Within hybrid DFT (HSE06), the (100) surface of tetragonal CdZn4SSe4 in #119 (6.0 Å thick layer) is found to have an EA of 3.50 eV.
Within DFT (r2SCAN), the (11-20) surface of rhombohedral Na3LaCl6 in #148 (14.0 Å thick layer) is found to have an EA of 2.97 eV.
The (100) surface of orthorhombic Hg2SeTe in #31 (4.5 Å thick layer) was studied in LAK, where its EA equals 3.88 eV.
The (010) surface of Sc4BBr3Cl2 in C2/m (7.2 Å film) was studied in hybrid DFT (HSE06) (remark: doubtful), where its EA equals 2.42 eV.